Computed values

According to DFT-r2SCAN, Ag5Ni2Y4 (P2/m) has an interband ε2 (3 eV) of 8.7 and an interband ε2 (5 eV) of 4.8.
At the DFT-r2SCAN level, Au8Sn (Immm) shows an interband ε2 (0.5 eV) of 131, an interband ε2 (0.75 eV) of 66, an interband ε2 (1 eV) of 30, an interband ε2 (1.25 eV) of 14, an interband ε2 (1.5 eV) of 10 and an interband ε2 (2 eV) of 6.9.
At the r2SCAN+rVV10 level, SnHgCu2Te2S2 (C2) shows an interband ε2 (3 eV) of 7.1 and an interband ε2 (5 eV) of 8.8.
At the DFT-r2SCAN level, CaPd4Cu2 (I4/mmm) shows an interband ε2 (3 eV) of 11 and an interband ε2 (5 eV) of 5.7.
According to DFT-r2SCAN, Sr2Ag4GaAl3 (P-4m2) has an interband ε2 (0.5 eV) of 86, an interband ε2 (0.75 eV) of 48, an interband ε2 (1 eV) of 28, an interband ε2 (1.25 eV) of 25, an interband ε2 (1.5 eV) of 22 and an interband ε2 (2 eV) of 11.
According to DFT-r2SCAN, In6IrCa (P4/mmm) has an interband ε2 (0.5 eV) of 60, an interband ε2 (0.75 eV) of 35, an interband ε2 (1 eV) of 32, an interband ε2 (1.25 eV) of 24, an interband ε2 (1.5 eV) of 15 and an interband ε2 (2 eV) of 25.
At the r2SCAN+rVV10 level, Bi4PtRhBa2 (Amm2) shows an interband ε2 (0.5 eV) of 45, an interband ε2 (0.75 eV) of 31, an interband ε2 (1 eV) of 27, an interband ε2 (1.25 eV) of 23, an interband ε2 (1.5 eV) of 18 and an interband ε2 (2 eV) of 14.
According to DFT-r2SCAN, Ga2IrCa2 (C2/c) has an interband ε2 (3 eV) of 7.8 and an interband ε2 (5 eV) of 6.2.
At the r2SCAN+U level, La4Ni3O10 (Cmce) shows an interband ε2 (0.5 eV) of 1.9, an interband ε2 (0.75 eV) of 4.6, an interband ε2 (1 eV) of 5.8, an interband ε2 (1.25 eV) of 5.3, an interband ε2 (1.5 eV) of 4.1 and an interband ε2 (2 eV) of 1.8.
At the DFT-r2SCAN level, Sr2Pd2Ga (Immm) shows an interband ε2 (0.5 eV) of 63, an interband ε2 (0.75 eV) of 56, an interband ε2 (1 eV) of 30, an interband ε2 (1.25 eV) of 19, an interband ε2 (1.5 eV) of 16 and an interband ε2 (2 eV) of 8.6.
According to DFT-r2SCAN, GaPtTa (P63/mmc) has an interband ε2 (3 eV) of 17 and an interband ε2 (5 eV) of 9.9.
At the DFT-r2SCAN level, Au2CuSr2 (Immm) shows an interband ε2 (0.5 eV) of 41, an interband ε2 (0.75 eV) of 31, an interband ε2 (1 eV) of 30, an interband ε2 (1.25 eV) of 21, an interband ε2 (1.5 eV) of 18 and an interband ε2 (2 eV) of 7.2.
According to DFT-r2SCAN, Ti4ScN5 (Immm) has an interband ε2 (0.5 eV) of 51, an interband ε2 (0.75 eV) of 34, an interband ε2 (1 eV) of 14, an interband ε2 (1.25 eV) of 6.7, an interband ε2 (1.5 eV) of 3.9 and an interband ε2 (2 eV) of 2.2.
According to DFT-r2SCAN, Al2Cu4ZrSc (P4/mmm) has an interband ε2 (0.5 eV) of 25, an interband ε2 (0.75 eV) of 19, an interband ε2 (1 eV) of 19, an interband ε2 (1.25 eV) of 23, an interband ε2 (1.5 eV) of 20 and an interband ε2 (2 eV) of 14.
According to DFT-r2SCAN, Pd3CaS4 (Pm-3n) has an interband ε2 (0.5 eV) of 8.3, an interband ε2 (0.75 eV) of 6.7, an interband ε2 (1 eV) of 7.4, an interband ε2 (1.25 eV) of 16, an interband ε2 (1.5 eV) of 13 and an interband ε2 (2 eV) of 17.
According to DFT-r2SCAN, LaRu4P4 (P4/mmm) has an interband ε2 (0.5 eV) of 48, an interband ε2 (0.75 eV) of 28, an interband ε2 (1 eV) of 25, an interband ε2 (1.25 eV) of 19, an interband ε2 (1.5 eV) of 16 and an interband ε2 (2 eV) of 16.
According to DFT-r2SCAN, NiLa2Ba (R3m) has an interband ε2 (3 eV) of 8.9 and an interband ε2 (5 eV) of 2.7.
According to DFT-r2SCAN, LiErGe (P-62m) has an interband ε2 (3 eV) of 15 and an interband ε2 (5 eV) of 6.8.
According to DFT-r2SCAN, Ca2YZn (P4mm) has an interband ε2 (3 eV) of 4.2 and an interband ε2 (5 eV) of 4.0.
At the DFT-r2SCAN level, GaAu4Hf (Cmmm) shows an interband ε2 (0.5 eV) of 26, an interband ε2 (0.75 eV) of 28, an interband ε2 (1 eV) of 28, an interband ε2 (1.25 eV) of 32, an interband ε2 (1.5 eV) of 26 and an interband ε2 (2 eV) of 20.
At the DFT-r2SCAN level, Pt4ZrSc3 (I4/mmm) shows an interband ε2 (0.5 eV) of 29, an interband ε2 (0.75 eV) of 12, an interband ε2 (1 eV) of 9.5, an interband ε2 (1.25 eV) of 13, an interband ε2 (1.5 eV) of 11 and an interband ε2 (2 eV) of 7.5.
According to DFT-r2SCAN, AlZr4C2 (Cmcm) has an interband ε2 (0.5 eV) of 35, an interband ε2 (0.75 eV) of 31, an interband ε2 (1 eV) of 21, an interband ε2 (1.25 eV) of 18, an interband ε2 (1.5 eV) of 16 and an interband ε2 (2 eV) of 13.
According to r2SCAN+rVV10, IrLa4Se3 (Cmmm) has an interband ε2 (3 eV) of 9.6 and an interband ε2 (5 eV) of 7.9.
According to DFT-r2SCAN, Ir3Ni2Y (P6/mmm) has an interband ε2 (0.5 eV) of 77, an interband ε2 (0.75 eV) of 65, an interband ε2 (1 eV) of 58, an interband ε2 (1.25 eV) of 57, an interband ε2 (1.5 eV) of 40 and an interband ε2 (2 eV) of 28.